DFT results

non-crystalline InGaZnO4, Ga atom (with a share of the trapped electrons; neighbours O at 1.89, 1.92, 1.95 and 1.96 Å; nearest metal In at 2.62 Å; 1.95 Å from the defect) at an O vacancy (charge 0; the missing O was bonded to 2 In and 2 Ga; nearest metals In at 1.6 Å, Ga at 2.0 Å, Ga at 2.4 Å, In at 2.6 Å and Zn at 2.9 Å) by r²SCAN (remark: such values missed their lab check; a learned potential made the glass) -> quadrupole coupling C_Q of ⁷¹Ga 31.4 MHz, field-gradient asymmetry η 0.53